{"compound": "CsSbO₂", "space_group": "No. 15", "method": "HSE", "total magnetic moment per atom [μB/atom]": 0.00}
{"compound": "YCu₂ScTe₄", "space_group": "No. 10", "method": "HSE", "total magnetic moment per atom [μB/atom]": 0.00}
{"compound": "Pt₃Al₅Si", "space_group": "No. 44", "method": "GGA-PBEsol", "total magnetic moment per atom [μB/atom]": 0.00}
{"compound": "Ba4Ag3", "space_group": "I-43d", "method": "r2SCAN+rVV10", "total magnetic moment per atom [μB/atom]": 0.00}
{"compound": "SmAuS₂", "space_group": "No. 166", "method": "r²SCAN", "remark": "4f moments left out", "total magnetic moment per atom [μB/atom]": 0.00}
{"compound": "LiCa₂RhN₂", "space_group": "No. 47", "method": "r²SCAN", "total magnetic moment per atom [μB/atom]": 0.00}
{"compound": "half-Heusler TiPdGe", "method": "r2SCAN+rVV10", "total magnetic moment per atom [μB/atom]": 0.00}
{"compound": "Ac₂NiPd", "space_group": "No. 38", "method": "r²SCAN", "total magnetic moment per atom [μB/atom]": 0.00}